InGeS (R-3m), (0001) surface by r2SCAN+rVV10 -> VBM depth below vacuum 5.7 eV
Mg4Cd2SeS5 (P3m1), (11-20) surface by r2SCAN meta-GGA -> VBM depth below vacuum 6.1 eV
ordered Hg0.25Cd0.25Zn0.5S (102) surface (I-42m) by r2SCAN meta-GGA -> VBM depth below vacuum 6.2 eV
KSbS2 (001) surface (C2/c) by r2SCAN+rVV10 -> VBM depth below vacuum 4.9 eV
HgGaAlGeAs4 (102) surface (P-421m) by r2SCAN meta-GGA -> VBM depth below vacuum 5.2 eV
WB2S4 (0001) surface (R-3m) by r2SCAN+rVV10 -> VBM depth below vacuum 5.4 eV
zinc aluminum telluride (103) surface (I-42m) by r2SCAN meta-GGA -> VBM depth below vacuum 5.8 eV
LaAgTi2O6 (01-15) surface (R32) by r2SCAN meta-GGA -> VBM depth below vacuum 5.9 eV
AlTiSbO6 (110) surface (P42nm) by r2SCAN meta-GGA -> VBM depth below vacuum 7.8 eV
RhSnSbO6 (110) surface (P42nm) by r2SCAN meta-GGA -> VBM depth below vacuum 6.4 eV
Li2SiAs2 (Fdd2), (010) surface by r2SCAN meta-GGA -> VBM depth below vacuum 4.9 eV
Ca3MgS4 (110) surface (P4/mmm) by r2SCAN meta-GGA -> VBM depth below vacuum 5.1 eV
CaCdO2 (R-3m), (10-14) surface by r2SCAN meta-GGA -> VBM depth below vacuum 4.6 eV
K2Hg2CdS4 (Pbcn), (100) surface by r2SCAN+rVV10 -> VBM depth below vacuum 5.6 eV
CoAl(BO3)2 (10-14) surface (R-3), treated as non-magnetic by r2SCAN meta-GGA -> VBM depth below vacuum 7.1 eV
ordered Mg0.25Hg0.25Zn0.5S (102) surface (I-42m) by r2SCAN meta-GGA -> VBM depth below vacuum 6.3 eV
BPH4 (P212121), (010) surface by r2SCAN+rVV10 -> VBM depth below vacuum 6.8 eV
willemite (zinc silicate), (21-31) slab by DFT (PBEsol) -> VBM depth below vacuum 6.5 eV
LiNO3 (R-3c), (10-14) surface by r2SCAN meta-GGA -> VBM depth below vacuum 7.3 eV
BaSrPH (102) surface (P21/c) by r2SCAN+rVV10 -> VBM depth below vacuum 2.9 eV
BaMg(TeO3)2 (100) surface (Pa-3) by r2SCAN meta-GGA -> VBM depth below vacuum 5.5 eV
CsRbTlAsTe3 (100) surface (P213) by r2SCAN+rVV10 -> VBM depth below vacuum 4.3 eV
gallium nitride (100) surface (P42/mnm) by r2SCAN meta-GGA -> VBM depth below vacuum 5.8 eV; vs measured: GaN (P63mc): ionisation energy 7.5 eV (p-type; sum of electron affinity and band gap)
ZnCN2 (I-42d), (110) surface by r2SCAN+rVV10 -> VBM depth below vacuum 6.3 eV
Li2BaGeSe4 (I-42m), (100) surface by r2SCAN+rVV10 -> VBM depth below vacuum 6.1 eV
Pt2GaAsS2 (100) surface (P21) by r2SCAN meta-GGA -> VBM depth below vacuum 5.7 eV
hafnium selenite (0001) surface (P-3) by r2SCAN+rVV10 -> VBM depth below vacuum 6.1 eV
Cd4GeTeS5 (010) surface (Cc) by r2SCAN meta-GGA -> VBM depth below vacuum 6.0 eV